PBEsol on HSE06 geometries run on wurtzite GaN [P63mc], Ga on N's site, charge +2, spin 1, about C3v symmetry, nucleus: Ga with 3 N at 1.90 to 1.92 Å and 1 Ga at 2.37 Å, 2.37 Å from the atom with the most spin, mean of 3 alike finished: ⁶⁹Ga quadrupole coupling constant = 38.8 MHz, spin density integrated over the atom's Voronoi cell = 0.164 electrons